Calculated properties

According to r²SCAN+rVV10, monoclinic P21/c Hf₀.₅Zr₀.₅O₂ with 18.8% cation-site Tb doping and 4.69% of O sites vacant for charge compensation (cell and ions relaxed to zero stress, single Hf₁₃Zr₁₃Tb₆O₆₁ SQS cell) has an effective coordination number of Tb of 6.6, a mean bond length of terbium atoms of 2.300 Å, an effective coordination number of Hf of 6.6, a mean bond length of hafnium atoms of 2.127 Å, an effective coordination number of Zr of 6.2 and a mean bond length of zirconium atoms of 2.122 Å.